First-principles data

When a C atom (in a molecule with no bond to the surface; bonded to 3 H and N; one of 2 alike) of intact adsorbed SiMe3(NMe2) on α-cristobalite SiO2(101) slab with single (Q3) silanols at a coverage of 4.9 nm⁻² (surface coverage 0.61 nm⁻²) is calculated with HSE06 ΔSCF on r2SCAN+rVV10 geometries (remark: its lab check passed, but had no case like this), the EB(C 1s) (adsorbate-free surface E_vac = 0, calibrated to one experimental line) is 291.22 eV.